Simulation summary

| Formula | Case | Method | Remark | Result |
|---|---|---|---|---|
| gas-phase reaction GaBr3(OH2) → GaBr3 + H2O | - | ωB97M(2)//PBE0-D3(BJ) | this method missed its lab check | BDE at 298 K 71.8 kJ mol⁻¹ |
| the gas-phase reaction W(CO)3 → W(CO)2 + CO | - | ωB97M(2)//PBE0-D3(BJ) | this method missed its lab check | BDE at 298 K 273.1 kJ mol⁻¹ |
| the gas-phase reaction Se(NCO)2 → Se(NCO) + NCO | - | PBE0-D3(BJ) | not checked against measurements | BDE at 298 K 249.7 kJ mol⁻¹; molar reaction entropy Δ_rS_m at 298 K and 1 bar 151 J/(mol K) |
| gas-phase reaction GeH3(NEtMe) → GeH3 + NEtMe | - | CCSD(T)//PBE0-D3(BJ) | not checked against measurements | BDE at 298 K 299.7 kJ mol⁻¹ |
| gas-phase reaction LaBr → La + Br | - | ωB97M-V//PBE0-D3(BJ) | not checked against measurements; spin-contaminated; a ground state's spin is unsure; spin-orbit coupling is treated only roughly | BDE at 298 K 429.1 kJ mol⁻¹; ΔG_rxn at 298 K and 1 bar 403 kJ mol⁻¹; ΔG_rxn at 500 K and 1 bar 384 kJ mol⁻¹; ΔG_rxn at 700 K and 1 bar 365 kJ mol⁻¹ |
| gas-phase reaction YCp3(py) → YCp3 + pyridine | py: pyridine | PBE0-D3(BJ) | not checked against measurements | BDE at 298 K 68.1 kJ mol⁻¹; molar reaction entropy Δ_rS_m at 298 K and 1 bar 158 J/(mol K) |
| gas-phase reaction NiCl2(SMe2) → NiCl2 + Me2S | - | ωB97M-V//PBE0-D3(BJ) | this method missed its lab check | BDE at 298 K 105.1 kJ mol⁻¹; ΔG_rxn at 298 K and 1 bar 66 kJ mol⁻¹; ΔG_rxn at 500 K and 1 bar 38 kJ mol⁻¹; ΔG_rxn at 700 K and 1 bar 11 kJ mol⁻¹ |
| gas-phase reaction MoCl5(OMe) → MoCl5 + OMe | - | r2SCAN-D4//PBE0-D3(BJ) | not checked against measurements | BDE at 298 K 208.3 kJ mol⁻¹ |
| the gas-phase reaction SbHCl2 → SbCl2 + H | - | r2SCAN-D4//PBE0-D3(BJ) | - | BDE at 298 K 249.9 kJ mol⁻¹ |
| gas-phase reaction ZnMeI → ZnMe + I | - | ωB97M(2)//PBE0-D3(BJ) | - | BDE at 298 K 341.4 kJ mol⁻¹ |
| gas-phase reaction LaCp3(py) → LaCp3 + pyridine | py: pyridine | PBE0-D3(BJ) | not checked against measurements | BDE at 298 K 77.6 kJ mol⁻¹; molar reaction entropy Δ_rS_m at 298 K and 1 bar 162 J/(mol K) |
| the gas-phase reaction BMe(OMe)2 → B(OMe)2 + Me | - | r2SCAN-D4//PBE0-D3(BJ) | not checked against measurements | BDE at 298 K 411.7 kJ mol⁻¹ |
| gas-phase reaction AlCl3 → AlCl2 + Cl | - | CCSD(T)//PBE0-D3(BJ) | not checked against measurements | BDE at 298 K 479.2 kJ mol⁻¹ |
| gas-phase reaction AlCl2(SMe) → AlCl2 + SMe | - | CCSD(T)//PBE0-D3(BJ) | not checked against measurements | BDE at 298 K 366.7 kJ mol⁻¹ |
| gas-phase reaction SnCl2(OH)2 → SnCl2(OH) + OH | - | ωB97M(2)//PBE0-D3(BJ) | not checked against measurements | BDE at 298 K 367.3 kJ mol⁻¹ |
| the gas-phase reaction TaCl2(OiPr)3 → TaCl2(OiPr)2 + OiPr | - | r2SCAN-D4//PBE0-D3(BJ) | not checked against measurements | BDE at 298 K 416.5 kJ mol⁻¹ |